- Zr₅NiSn₃ [No. 193]: the Boltzmann equation for a metal (r2SCAN, scaled by Ziman's formula, with PBEsol's spin-orbit correction) phonon-limited resistivity at 77 K by Ziman's formula in r2SCAN, with any correction for spin-orbit coupling 33.34 μΩ cm
- MgTe [F-43m]: HSE06 energy of formation -1.04 eV per atom [measured: MgTe (wurtzite (B4), P63mc): formation enthalpy = -208 kJ/mol (298 K)]